RuF₃(OH)₂(H₂O)²⁻ (aq), octahedral, doublet
functional: B3LYP-D4/C-PCM with 12 explicit outer waters
mean bond length ⟨Ru–F⟩: 2.061 angstrom
mean Ru–O(hydroxo) distance: 1.999 angstrom
mean ruthenium–oxygen distance for inner-sphere water ligands: 2.121 angstrom
no. of H-bonds donated to outer H₂O: 3
number of hydrogen bonds accepted from outer-sphere water molecules: 9

[RuF₃(H₂O)₃]⁺ in aqueous solution, octahedral, triplet
functional: B3LYP-D4/C-PCM with 12 explicit outer waters
mean bond length ⟨Ru–F⟩: 1.920 angstrom
mean ruthenium–oxygen distance for inner-sphere water ligands: 2.009 angstrom
no. of H-bonds donated to outer H₂O: 6
number of hydrogen bonds accepted from outer-sphere water molecules: 2

RuF₅(H₂O)⁻ (aq), octahedral, triplet
functional: B3LYP-D4/C-PCM with 12 explicit outer waters
mean bond length ⟨Ru–F⟩: 1.934 angstrom
mean ruthenium–oxygen distance for inner-sphere water ligands: 1.987 angstrom
no. of H-bonds donated to outer H₂O: 2
number of hydrogen bonds accepted from outer-sphere water molecules: 6

RuF₃(OH)₂(H₂O)⁻ (aq), octahedral, triplet
functional: B3LYP-D4/C-PCM with 12 explicit outer waters
mean bond length ⟨Ru–F⟩: 1.959 angstrom
mean Ru–O(hydroxo) distance: 1.939 angstrom
mean ruthenium–oxygen distance for inner-sphere water ligands: 2.079 angstrom
no. of H-bonds donated to outer H₂O: 4
number of hydrogen bonds accepted from outer-sphere water molecules: 7

RuO₂F₃(H₂O)⁻ (aq), octahedral, triplet
functional: B3LYP-D4/C-PCM with 12 explicit outer waters
mean bond length ⟨Ru–F⟩: 1.960 angstrom
mean Ru–oxo bond distance: 1.712 angstrom
mean ruthenium–oxygen distance for inner-sphere water ligands: 2.219 angstrom
no. of H-bonds donated to outer H₂O: 2
number of hydrogen bonds accepted from outer-sphere water molecules: 5

aqueous [RuOF5]⁻, octahedral, singlet
functional: B3LYP-D4/C-PCM with 12 explicit outer waters
remark: a closed shell was kept, though an open one is lower
mean bond length ⟨Ru–F⟩: 1.917 angstrom
mean Ru–oxo bond distance: 1.620 angstrom
no. of H-bonds donated to outer H₂O: 0.00
number of hydrogen bonds accepted from outer-sphere water molecules: 4